Computed values

## ordered Sb₂SSe₀.₅Te₁.₅ in Cm, two-dimensional (2D) nanosheet, 1 layer
mTASK results
electron band mass: 0.32 m_0

## Ru₂Ni₃Pt₅Pd₂ in Imm2
DFT-PBEsol results
net magnetization: 0.01 μ_B/atom

## CsCl-type RhGa, (110) surface, 6.4 Å film
WC results
near-Fermi-level density of states (DOS, window half-width ≈ 0.2 eV): 0.525 states/eV per atom

## Zr₂Pd₃NiAl₂ in P3m1, (112̄0) surface, 8.4 Å film
r²SCAN+rVV10 results
work function: 4.39 eV